First-principles data

RhRuZr$_{4}$ [P4/mmm, #123], (110) face, 4.6 Å slab | rMS-RPBEl | E$_{vac}$ − E$_{F}$: 3.64 eV
ordered In$_{0.2}$Al$_{0.8}$P$_{0.8}$As$_{0.2}$ [Imm2, #44] | r2SCAN+D3(BJ) | theoretical widest gap in the density of states around E$_{F}$: 1.575 eV | theoretical energy gap between occupied and unoccupied states: 1.575 eV
Ca$_{2}$Li$_{4}$MgN$_{6}$Si$_{2}$ [C2/m, #12], indium on the silicon site, sublattice concentration 1/4 | DFT-r2SCAN | energy of substitution: 6.24 eV
Co2AlSi2 [P-3m1], In substituting for Co, 1 in 12 | r2SCAN+rVV10 | density of states within about 0.4 eV of the Fermi energy: 0.228 states/eV per atom
Fr6H2BrF3 [Cm] | DFT-r2SCAN | mean atomic volume: 34.5 Å³/atom
RhTa$_{5}$ [P4/mmm, #123], tin on the tantalum site (site 2 of 3), sublattice concentration 1/20 | DFT-PBEsol | density of states within about 0.4 eV of the Fermi energy: 0.783 states/eV per atom
AlPd$_{3}$ [I4/mcm, #140] | PET-OMat-S (machine-learned potential) | c$_{44}$: 53.23 GPa | ν$_{H}$: 0.369 | polycrystalline longitudinal sound velocity: 4.741 km s⁻¹ | transverse acoustic velocity v$_{T}$ in polycrystalline form: 2.163 km s⁻¹ | Debye temperature from elastic constants: 294.7 K
Mo$_{2}$NbS$_{10}$Ti$_{2}$ [Cm, #8], 2D sheet, thickness of 2 layers | r2SCAN+D3(BJ) | density of states within about 0.2 eV of the Fermi energy: 0.498 states/eV per atom